DFT results

Compound & Space group & Method & Total (electronic + ionic) dielectric constant & experiment \\
\hline
monoclinic LaAgC2O6 & C2/c & r2SCAN meta-GGA & 9.2 & - \\
FeAsSe & P21/c & r2SCAN meta-GGA & 33.5 & - \\
monoclinic YSbO4 & P2_1/c & r2SCAN meta-GGA & 14.7 & - \\
GeO2 & I-4m2 & r2SCAN meta-GGA & 4.7 & GeO2 (phase not stated): static permittivity 7.44 (in the basal plane, 298 K, infrared) \\
tetragonal SrHI & P4/nmm & r²SCAN and r²SCAN+rVV10 & 8.1 & - \\
triclinic SnAg2BaSe3S & P1 & r²SCAN and r²SCAN+rVV10 & 12.5 & - \\
tetragonal VSnBa2O6 & I4/mmm & r²SCAN+U and HSE06 & 27.8 & - \\
orthorhombic SnICl & Pnma & r²SCAN and r²SCAN+rVV10 & 39.2 & - \\
monoclinic NbCl4 & C2/m & r²SCAN and r²SCAN+rVV10 & 7.2 & - \\
orthorhombic MnRb2Te2 & Ibam & r²SCAN+rVV10 and HSE06 & 6.8 & - \\
rhombohedral WY6O12 & R-3 & r2SCAN meta-GGA & 22.5 & - \\
monoclinic Li4SeO5 & C2/c & r2SCAN meta-GGA & 8.2 & - \\
LuTiO3 & Pnma & r²SCAN+U and HSE06 & 19.8 & - \\
rhombohedral TmKS2 & R-3m & r2SCAN meta-GGA & 10.9 & - \\
Ca3GeO & Pnma & r2SCAN meta-GGA & 29.2 & - \\
BaCdO2 & Pnma & r2SCAN meta-GGA & 17.4 & - \\
Ba7Hf(BO3)6 & R-3 & r2SCAN meta-GGA & 12.2 & - \\
triclinic V3Zn2O8 & P1 & r²SCAN+U and HSE06 & 24.1 & - \\
orthorhombic LiAsF6·H2O & Imma & r2SCAN meta-GGA & 4.7 & - \\
tetragonal SrBa4O5 & I4/m & r2SCAN meta-GGA & 51.5 & - \\
tetragonal Mn5MgO8 & I-4m2 & r²SCAN+U and HSE06 & 10.5 & - \\
β-CaB2H8 & P4_2/m & r2SCAN meta-GGA & 8.8 & - \\
AlVO4 & Cmcm & r2SCAN meta-GGA & 9.1 & - \\
monoclinic MnBi4S7 & C2/m & r²SCAN and PBEsol+U & 103.0 & - \\
orthorhombic BeCdTe2 & Pna2_1 & r²SCAN and r²SCAN+rVV10 & 9.7 & - \\
orthorhombic GaEr3S6 & Cmc2_1 & r2SCAN meta-GGA & 12.8 & - \\
tetragonal Cd2TeSe & I-42d & r²SCAN and r²SCAN+rVV10 & 10.3 & - \\
triclinic SnCu2BaSeS3 & P1 & r²SCAN and r²SCAN+rVV10 & 10.7 & - \\
monoclinic Ni(NO3)2·2H2O & P2_1/c & r²SCAN+U+rVV10 and HSE06 & 4.9 & - \\
NiAs-type MgTe & P63/mmc & r²SCAN and r²SCAN+rVV10 & 17.6 & MgTe (β, wurtzite, P63mc): static permittivity 6.1 \\
monoclinic WVCa2O6 & P2_1/c & r²SCAN+U and HSE06 & 20.0 & - \\
triclinic MoNb12O33 & P1 & r2SCAN meta-GGA & 45.2 & - \\